DFT results

rhombohedral Li$_{4}$OsH$_{6}$ [R$\bar{3}$c], osmium-189 Mössbauer spectra; DFT (r2SCAN); quadrupole coupling eQV_zz at the Os site: 1.98 mm/s; zz component of the Os electric-field-gradient tensor in its principal axis system: 2.78 ×10²¹ V/m²; asymmetry parameter of the electric field gradient at Os: 0.00
rhombohedral Zr$_{2}$Ir$_{3}$Si [R$\bar{3}$m]; DFT (r2SCAN); zz component of the Ir electric-field-gradient tensor in its principal axis system: -14.6 ×10²¹ V/m²; asymmetry parameter of the electric field gradient at Ir: 0.50
trigonal LaRuSbO$_{6}$ [P312]; DFT (r2SCAN); effective hole mass parallel to the ab plane: 6.5 mₑ
hexagonal Ba$_{3}$(BO$_{3}$)As [P6$_{3}$/mmc], electron carriers; r²SCAN with spin–orbit coupling; maximum power factor divided by relaxation time at 900 K: 43 ×10¹⁰ W/(m K² s)
tetragonal BaNiAuGa$_{2}$ [P4/nmm], gold-197 Mössbauer spectra; DFT (r2SCAN); Au quadrupole splitting: -0.21 mm/s; zz component of the Au electric-field-gradient tensor in its principal axis system: -2.00 ×10²¹ V/m²; asymmetry parameter of the electric field gradient at Au: 0.00
tetragonal Ta$_{2}$RhPt [P4/mmm]; DFT (r2SCAN); zz component of the Ta electric-field-gradient tensor in its principal axis system: -2.35 ×10²¹ V/m²; asymmetry parameter of the electric field gradient at Ta: 0.23; magnitude of the Ta quadrupole coupling constant: 180 MHz
PdSe$_{2}$(001) (Pbca)/GaSb(110) (F$\bar{4}$3m) interface; r²SCAN+rVV10 with HSE06 band edges; ΔE$_{c}$ (PdSe$_{2}$ relative to GaSb): -0.20 eV
tetragonal Hf$_{2}$TaAu [P4/mmm]; DFT (r2SCAN); zz component of the Au electric-field-gradient tensor in its principal axis system: -24.5 ×10²¹ V/m²; asymmetry parameter of the electric field gradient at Au: 0.00; magnitude of the Au quadrupole coupling constant: 324 MHz; highest zero-field quadrupole resonance frequency of the Au nuclei: 162 MHz
tetragonal La$_{2}$Pt$_{3}$AuAs$_{4}$ [P$\bar{4}$m2]; DFT (r2SCAN); zz component of the Au electric-field-gradient tensor in its principal axis system: -5.01 ×10²¹ V/m²; asymmetry parameter of the electric field gradient at Au: 0.00
Au2AgAl [I4/mmm]; DFT (r2SCAN); zz component of the Au electric-field-gradient tensor in its principal axis system: 3.91 ×10²¹ V/m²; asymmetry parameter of the electric field gradient at Au: 0.00; magnitude of the Au quadrupole coupling constant: 51.7 MHz; highest zero-field quadrupole resonance frequency of the Au nuclei: 25.8 MHz
Ca2Ir2Cu [Immm], 193Ir Mössbauer spectrum; DFT (r2SCAN); Ir quadrupole splitting: 1.66 mm/s; zz component of the Ir electric-field-gradient tensor in its principal axis system: 10.6 ×10²¹ V/m²; asymmetry parameter of the electric field gradient at Ir: 0.26
DyIr₃B₂ [No. 191], 193Ir Mössbauer spectrum; DFT (r2SCAN); Ir quadrupole splitting: 2.62 mm/s; zz component of the Ir electric-field-gradient tensor in its principal axis system: 16.4 ×10²¹ V/m²; asymmetry parameter of the electric field gradient at Ir: 0.47
rhombohedral KNpTe$_{2}$ [R$\bar{3}$m]; r²SCAN+rVV10 shifted to the HSE06 gap; optical absorption coefficient for vertical transitions at a wavelength of 589 nm: 13 per μm
R-Nb$_{2}$O$_{5}$ [C2/m], O-site F (FO), 4i site, fractional coordinates 0.15, 0, 0.51, growth regime where this defect forms most readily; r²SCAN with HSE06 band edges (remark: further charges may be stable); formation energy (E$_{F}$ = E$_{g}$/2): -1.31 eV
triclinic BaRuO$_{4}$F [P$\bar{1}$]; DFT (r2SCAN); effective mass of electrons at an angle of 4° to the crystallographic a axis: 4.7 mₑ; electron effective mass at 7° from the b axis: 8.4 mₑ; electron effective mass at 7° from the normal to the ab plane: 8.8 mₑ
monoclinic CuAuSe$_{2}$ [C2/m]; r²SCAN+rVV10; magnitude of the Au quadrupole coupling constant: 546 MHz; highest zero-field quadrupole resonance frequency of the Au nuclei: 273 MHz